First-principles data

Calculations on the second TS in the aqueous W-O bond-breaking reaction between HF and the WO₂(OH)-OWO₂OH cluster model of WO₃ (no further explicit waters, etchant at 1 mol/L, a path on which the metal first binds the new group; at this point: W-O breaks) with ωB97M-V/SMD//B3LYP-D4 yield a Wiberg bond order between the central W and the leaving O of 0.06, an IAO partial charge of the central W of 2.18 e and a net atomic charge of the leaving O from IAO population analysis of -0.72 e.